Computed values

| compound | space group | case | theory | result |
|---|---|---|---|---|
| tetragonal MnCoZn2 | I4/mmm | - | DFT (r2SCAN) | maximum local magnetic moment 3.61 μ_B; unsigned degree of spin polarisation at EF 10 % |
| half-Heusler ThPtSn | - | temperature: 300 | Boltzmann equation in the hybrid HSE06 | average lattice thermal conductivity at 300 K from the Boltzmann transport equation (HSE06) 5.78 W m-1 K-1; phonon thermal conductivity κph in the direction where it is lowest, from the Boltzmann equation with HSE06 at 300 K 5.78 W m-1 K-1; lattice thermal conductivity anisotropy ratio κ_max/κ_min at 300 K (BTE, HSE06) 1.00; HSE06-BTE average phonon linewidth normalized by frequency at 300 K 0.90 %; relative coherence contribution to the lattice thermal conductivity at 300 K (BTE, HSE06) 2.00 % |
| tetragonal LiSc3Se4 | I4/mmm | - | DFT (r2SCAN) | volumetric mass density 4.71 g/cm³; energy relative to the most stable decomposition products 7 meV atom⁻¹; crystal binding energy relative to isolated atoms 4.81 eV/atom; electronic density of states at the Fermi level N(EF) 0.43 per eV per atom |
| orthorhombic Sr2Rh5B4 | Cmmm | - | DFT (PBEsol) | volumetric mass density 7.88 g/cm³; energy relative to the most stable decomposition products 223 meV atom⁻¹; electronic density of states at the Fermi level N(EF) 0.31 per eV per atom |
| Bi3Rh3O11 | Pmn21 | - | DFT (r2SCAN) | maximum local magnetic moment 0.50 μ_B; unsigned degree of spin polarisation at EF 0.00 % |
| triclinic Ac2Ge2O7 | P-1 | - | DFT (r2SCAN) | shear modulus 34 GPa; elastic modulus 92 GPa |
| orthorhombic SF4 | Fdd2 | - | the Bethe-Salpeter equation for an X-ray absorption spectrum (on r2SCAN's bands) | S K-edge XANES first-peak cross section (BSE) 0.71 Mb |
| orthorhombic Ta5W4B2 | Cmmm | (111) facet | DFT (r2SCAN) | work function 4.8 eV |